With DFT-r2SCAN, we obtain for As$_3$N$_4$O$_4$Sb in P1 a formation energy of -0.2 eV/atom.
With DFT-PBEsol, we obtain for AsAuSr$_2$ in Fm$\bar{3}$m a formation energy of -0.9 eV/atom.
With vdW-DF3-opt2, we obtain for Al$_5$Rh$_3$Ru$_2$ in P4/mmm (remark: doubtful: it includes the strain energy of another functional's geometry) a formation energy of -0.9 eV/atom.
Calculations on B$_2$PbSe$_4$ in I422 with PET-OMat-S (machine-learned potential) yield a formation energy of -0.2 eV/atom.
Calculations on NiSc$_3$Zn$_2$ in P4/mmm with SCAN (remark: doubtful: it includes the strain energy of another functional's geometry) yield a formation energy of -0.5 eV/atom.
Calculations on Pr2Sn2O5S2 in I4/mmm with MACE-MPA-0 (machine-learned potential) yield a formation energy of -2.2 eV/atom.
With DFT-HSE06, we obtain for NRuV$_3$ in Pm$\bar{3}$m a formation energy of -0.6 eV/atom.
With DFT-HSE06, we obtain for H$_2$I$_4$NaRb in I222 a formation energy of -0.8 eV/atom.
With r2SCAN+D3(BJ), we obtain for CdHgSTe in R3m (remark: doubtful: it includes the strain energy of another functional's geometry) a formation energy of -0.4 eV/atom.
With BLYP, we obtain for CdMgPbSnTe$_4$ in P2/m (remark: doubtful: it includes the strain energy of another functional's geometry) a formation energy of -0.4 eV/atom.
With DFT-r2SCAN, we obtain for Al$_2$GaSb$_3$ in Cmc2$_1$ a formation energy of -0.2 eV/atom.
With SevenNet-l3i5 (machine-learned potential), we obtain for Al$_2$Ru in Fm$\bar{3}$m a formation energy of -0.4 eV/atom.
Calculations on Au$_2$CuPt$_3$ in P$\bar{3}$m1 with DFT-HSE06 yield a formation energy of -0.1 eV/atom.
Calculations on CaPd$_2$Zr in P4/mmm with MS0 yield a formation energy of -0.7 eV/atom.
Calculations on As$_4$HgMgSn$_2$ in I$\bar{4}$ with PET-OMat-S (machine-learned potential) yield a formation energy of -0.2 eV/atom.
With DFT-HSE06, we obtain for MnIrCo4 in F-43m a formation energy of -0.1 eV/atom.
Calculations on Al6NP5 in P3m1 with optB88-vdW (remark: doubtful: it includes the strain energy of another functional's geometry) yield a formation energy of -0.7 eV/atom.
Calculations on Rh3Au in Pm-3m with DFT (LDA) yield a formation energy of 0.2 eV/atom.
Calculations on Hg$_2$Mn$_5$S$_6$Se in Imm2 with DFT-PBEsol (remark: not the ground state) yield a formation energy of -0.3 eV/atom.
Calculations on Ti2SiO6 in P-31m with MACE-MPA-0 (machine-learned potential) yield a formation energy of -2.8 eV/atom.
Calculations on Cl$_4$CuLi$_3$ in R3m with PET-OMat-S (machine-learned potential) yield a formation energy of -1.6 eV/atom.
With MACE-MPA-0 (machine-learned potential), we obtain for LaPdSi in P$\bar{6}$m2 a formation energy of -0.9 eV/atom.
With DFT-PBEsol, we obtain for PdSnTe in F-43m a formation energy of -0.4 eV/atom.
Calculations on TiRh in Cmcm with r2SCAN+SOC yield a formation energy of -0.8 eV/atom. Experimentally, TiRh (phase not stated) has a formation enthalpy of -143 kJ/mol (calorimetry at 1400 K, high-temperature mixing calorimetry).
With SevenNet-l3i5 (machine-learned potential), we obtain for Ge$_4$Se$_4$SnTe in R3m a formation energy of -0.2 eV/atom.
Calculations on Al$_2$GeS in I$\bar{4}$2d with DFT-HSE06 (remark: doubtful: it includes the strain energy of another functional's geometry) yield a formation energy of -0.5 eV/atom.
With DFT-PBEsol, we obtain for As$_3$La$_4$Sb in Pm$\bar{3}$m a formation energy of -1.4 eV/atom.
Calculations on SSe$_2$TeW$_2$ in Cm with SCAN (remark: doubtful: it includes the strain energy of another functional's geometry) yield a formation energy of -0.4 eV/atom.
Calculations on Sc2Co3Ir in R-3m with mBEEF (remark: doubtful: it includes the strain energy of another functional's geometry) yield a formation energy of -0.4 eV/atom.
With rSCAN, we obtain for AsNbRu in F$\bar{4}$3m a formation energy of -0.6 eV/atom.
With r2SCAN+rVV10, we obtain for Cr3Fe3Ir2N2 in Fmmm (remark: doubtful: the run may have ended in a false, metastable or unconverged electronic or spin state) a formation energy of -0.1 eV/atom.
Calculations on Ge$_2$Ru in I4/mcm with r2SCAN+SOC yield a formation energy of -0.1 eV/atom.